## Ru at the Σ5 (210)[001] symmetric tilt grain boundary in bcc Mo, one solute atom per 0.89 nm²
RPBE results
remark: only its sign in r2SCAN was checked against measurements; the fracture surfaces are metastable
Rice-Wang change in the work of separation per solute atom (negative if embrittling) (solute at its most stable site on either fracture surface): -0.09 eV

## amorphous InGaZnO4 cooled from the melt at 270 K/ps, O atom (bonded to 2 In and 2 Ga; to 1 In and 2 Ga without the defect; 3.32 Å from the defect) at interstitial H (charge -1; as a hydroxyl; nearest metals Ga at 2.6 Å, Zn at 2.6 Å, Ga at 2.7 Å, Zn at 2.7 Å and In at 3.0 Å)
HSE06 on r2SCAN geometries results
remark: such values missed their lab check; a learned potential made the glass; it may ionize in a larger cell; metals trap two of the electrons, and in HSE06 such forms are almost never as stable as charge +1; includes a lasting rearrangement of the glass
quadrupole coupling C_Q of ¹⁷O: 2.36 MHz